Computed values

optB88-vdW run on La2Rh [No. 166], biaxially strained by -0.8% in the (0001) plane finished: near-Fermi-level density of states (DOS, window half-width ≈ 0.2 eV) = 1.081 states/eV per atom, average band velocity magnitude at E_F = 3.466 10⁵ m/s, energy relative to the unstrained structure = 0.396 meV atom⁻¹, mean in-plane normal stress in the tension-positive convention = -0.318 GPa
HSE06 run on BaPbLu4O8 [No. 38], biaxially strained by -3% in the (001) plane finished: calculated E_g^dir = 4.231 eV
PBEsol run on Zr2FeIn [No. 123] (remark: doubtful) finished: average band velocity magnitude at E_F = 2.842 10⁵ m/s
PBEsol run on CoPtGe2Si2 [No. 166], at the lattice parameters of CoNiGe2Si2 finished: room-temperature resistivity = 13.7 uOhm cm
SCAN run on HfPtSi [No. 216], -2% [001] uniaxial strain finished: energy relative to the unstrained structure = 4.041 meV atom⁻¹, longitudinal stress in uniaxial tension (+) or compression (−) = -3.579 GPa
r2SCAN run on KSePTe [Cc] (remark: doubtful) finished: electron effective mass m* = 1.69 m0
PET-OMAD-S (machine-learned potential) run on SiGe [No. 115] finished: average lattice thermal conductivity at room temperature = 30.56 W/(m K), κ_lat ⊥ c at room temperature = 34.31 W/(m K), c-axis κ_lat at room temperature = 23.05 W/(m K), κ_l,avg (300 K, no isotope scattering) = 33.89 W/(m K)
OFR2 run on MgY2O4 [No. 227] finished: average volume per atom = 14.1 Å³/atom
r2SCAN run on Au5Ag [No. 65], -0.5% [010] uniaxial strain (remark: without LO-TO splitting) finished: highest optical phonon frequency at Γ = 146 cm-1
mBJ run on NaTl2AlF6 [Fm-3m] finished: calculated E_g^dir = 5.971 eV
rVV10 run on Nb2CP2 [No. 12] finished: near-Fermi-level density of states (DOS, window half-width ≈ 0.2 eV) = 0.293 states/eV per atom, polycrystalline shear modulus in the Voigt-Reuss-Hill approximation = 108.2 GPa, VRH Young's modulus = 267.3 GPa, isotropic Poisson ratio (VRH) = 0.236, longitudinal sound speed in the polycrystalline material = 7.231 km/s, transverse sound velocity v_t of the polycrystalline aggregate = 4.251 km/s
MACE-MPA-0 (machine-learned potential) run on Cu2GaIn3 [No. 115] finished: ΔH_f = -0.01 eV atom⁻¹
PBEsol run on NaCuMgSnSe4 [No. 82] (remark: without LO-TO splitting) finished: highest optical phonon frequency at Γ = 283 cm-1
PBEsol run on Mg2Y2Cu2As3P [No. 8] finished: bulk modulus B_0 = 79 GPa
BEEF-vdW run on NiGe [P63/mmc] finished: lowest zone-center optical phonon frequency (negative if imaginary) = 158.7 cm-1
vdW-DF3-opt2 run on CrF6 [R-3], at 4 GPa (remark: without LO-TO splitting) finished: highest optical phonon frequency at Γ = 707 cm-1